Computed values

compound	space group	method	remark	result
KMg₂BiSe	Cmcm	Kwant, on bands from HSE06 with spin-orbit coupling	-	J_peak (forward tunnelling) 1.4 log₁₀ of A/cm²; area-specific tunnel resistance at V = 0 -3.2 log₁₀ of Ω cm²; tunnel current density J_tun at a reverse voltage of 0.3 V 3.8 log₁₀ of A/cm²
Mg₄InGa₃Sb₄Se₄	Pm	Kwant, on bands from HSE06 with spin-orbit coupling	-	J_peak (forward tunnelling) 4.9 log₁₀ of A/cm²; area-specific tunnel resistance at V = 0 -6.3 log₁₀ of Ω cm²; tunnel current density J_tun at a reverse voltage of 0.3 V 6.2 log₁₀ of A/cm²
chalcopyrite BeSnAs₂	I4̄2d	Kwant, on bands from HSE06 with spin-orbit coupling	or less, for an indirect gap, without phonons	J_peak (forward tunnelling) -6 log₁₀ of A/cm²